[rev-vdW-DF2] K2CuInCl6 (space group R3): magnetic moment per atom = 0.0 μ_B/atom
[r2SCAN+rVV10] ZrTlTeSe (space group P3m1): magnetic moment per atom = 0.0 μ_B/atom
[PBEsol] LaGaAl (space group P-6m2): magnetic moment per atom = 0.0 μ_B/atom
[r2SCAN] SrBr2 (space group P-3m1): magnetic moment per atom = 0.0 μ_B/atom
[r2SCAN] PaReO6 (space group Fd-3m): magnetic moment per atom = 0.0 μ_B/atom
[r2SCAN+rVV10] AcTe (space group Fm-3m): magnetic moment per atom = 0.0 μ_B/atom
[PBE] C15 Rh2Y: magnetic moment per atom = 0.0 μ_B/atom
[r2SCAN] Bi2Pb5Tl2Te10 (space group R-3m): magnetic moment per atom = 0.0 μ_B/atom
[r2SCAN] InNiSb (space group R-3m): magnetic moment per atom = 0.0 μ_B/atom
[r2SCAN] IrScB4 (space group P-6m2): magnetic moment per atom = 0.0 μ_B/atom
[r2SCAN] ZnSrF4 (space group Cmc21): magnetic moment per atom = 0.0 μ_B/atom
[r2SCAN] SrSiF6 (space group R-3m): magnetic moment per atom = 0.0 μ_B/atom
[rev-vdW-DF2] RaBaH4 (space group Pmc21): magnetic moment per atom = 0.0 μ_B/atom
[r2SCAN+rVV10] CdLu2Se4 (space group P2/c): magnetic moment per atom = 0.0 μ_B/atom
[r2SCAN] Ti2AlAgO6 (space group R-3): magnetic moment per atom = 0.0 μ_B/atom
[r2SCAN+rVV10] AuBa2O2I (space group I4/mmm): magnetic moment per atom = 0.0 μ_B/atom
[r2SCAN] Y4N2Te3 (space group C2/m): magnetic moment per atom = 0.0 μ_B/atom
[r2SCAN] CeCuPb (space group P63mc): magnetic moment per atom = 0.0 μ_B/atom
[r2SCAN+rVV10] MoUO6 (space group P21/m): magnetic moment per atom = 0.0 μ_B/atom
[rev-vdW-DF2] Sm2SiI2 (space group R-3m) (remark: 4f moments left out): magnetic moment per atom = 0.0 μ_B/atom
[r2SCAN] TiFe2Sb (space group Fm-3m): magnetic moment per atom = 0.0 μ_B/atom
[r2SCAN] ordered Zr5Sn1.5Si1.5 (space group P-62m): magnetic moment per atom = 0.0 μ_B/atom
[PBE] NiScY (space group Fmmm): magnetic moment per atom = 0.0 μ_B/atom
[r2SCAN] YNbSi (space group P4/nmm): magnetic moment per atom = 0.2 μ_B/atom